single phosphorus adatom on a bare ZrN(100) surface
functional: RPBE
remark: the same calculation in r2SCAN+rVV10 missed its lab check on barriers; the program warned about an electronic state
hopping diffusion barrier E_hop along the lowest-barrier direction: 1.190 eV

In-Ga-Zn oxide (amorphous, 1:2:1 metal atomic ratio), O atom (of those within 4 Å) whose 1s level changes most at an O vacancy holding one H (charge -1; with two electrons trapped on metals)
functional: HSE06 ΔSCF on r2SCAN geometries
remark: not checked against measurements; a learned potential made the glass; some sites may ionize in a larger cell; some sites aren't minima in HSE06; some sites include a lasting rearrangement of the glass; most sites are probably less stable than at charge +1
1σ width of the O 1s core-level shift (CLS) distribution for 28 sites: 0.43 eV